First-principles data

With transition-state theory on rev-vdW-DF2//r2SCAN+rVV10, we obtain for the reaction Ru(C5H5)* + H2 → RuH* + CpH on methylated amorphous SiO2 (a model of SiOCH), with 2.8 Si-CH3 and 1.4 OH per nm², carrying the product of O-H* + RuCp2 → O-Ru(C5H5)* + CpH (1.45 nm² cell, gas at 10 Pa) (remark: not checked against measurements; one patch of a glass that a learned potential made; the slab may have a lower form; with estimated vibrations) an Arrhenius desorption energy E_des of the gaseous product, T = 250 °C of 3.16 eV and a log10 of the desorption rate constant of the gaseous product in s⁻¹ at 250 °C of -11.9.
Calculations on the reaction F* + aniline → NHPh* + HF on a-Al2O3 with 7.2 F/nm² (1.11 nm² cell, gas at 10 Pa) with transition-state theory on HSE06-D3(BJ)//r2SCAN+rVV10 (remark: not checked against measurements; one patch of a glass that a learned potential made; the slab has a lower form) yield an Arrhenius desorption energy E_des of the gaseous product, T = 250 °C of 0.29 eV and a log10 of the desorption rate constant of the gaseous product in s⁻¹ at 250 °C of 12.4.
With transition-state theory on r2SCAN+rVV10, we obtain for the reaction OH* + BuPO3H2 → O2P(OH)Bu* + H2O (BuPO3H2 = butylphosphonic acid) on a-HfO2 with a surface OH coverage of 6.7 per nm² (1.19 nm² cell, gas at 10 Pa) (remark: not checked against measurements; one patch of a glass that a learned potential made; with estimated vibrations) an Arrhenius desorption energy E_des of the gaseous product, T = 250 °C of 0.55 eV, a log10 of the pre-exponential factor for product desorption in s⁻¹ at 250 °C of 17.0 and a log10 of the desorption rate constant of the gaseous product in s⁻¹ at 250 °C of 11.7.
With transition-state theory on HSE06-D3(BJ)//r2SCAN+rVV10, we obtain for the reaction O-H* + Ru(EtCp)2 → O-Ru(EtCp)* + EtCpH (Ru(EtCp)2 = bis(ethylcyclopentadienyl)ruthenium) at a full inhibitor layer of (dimethylamino)trimethylsilane (bound by SiMe3(NMe2) + H* → SiC3H9* + C2H7N; 2.0 per nm²), less one molecule per cell, on β-Si3N4(0001) with 6.0 OH and 6.0 NH per nm² (1.50 nm² cell, gas at 10 Pa) (remark: not checked against measurements; the slab has a lower form; with estimated vibrations) an Arrhenius desorption energy E_des of the gaseous product, T = 250 °C of 1.40 eV and a log10 of the desorption rate constant of the gaseous product in s⁻¹ at 250 °C of 6.2.